First-principles data

## K3ScNb2O8 [P-3m1], in the unit cell of K3LuNb2O8
GGA-PBEsol results
remark: without LO-TO splitting
highest Γ-point phonon frequency: 877 cm⁻¹